Calculated properties

Compound & Space group & Case & Theory & Remark & Result \\
\hline
ScSbTe & Pnma, No. 62 & start: HSE06 & GW (G0W0 from HSE06) & - & calculated band gap 0.29 eV \\
NbRhSi & Pnma & - & anisotropic Eliashberg theory in r2SCAN & - & superconducting temperature by anisotropic Eliashberg theory in r2SCAN, with any correction for spin-orbit coupling 0.0 K \\
Al$_6$S$_7$ & P2$_1$/m, No. 11 & - & HSE06 & - & calculated band gap 0.65 eV \\
SrLaZnRuO$_6$ (211) surface & F-43m, No. 216 & - & r²SCAN & perhaps lowered by a distortion & surface energy 1.23 J/m2 \\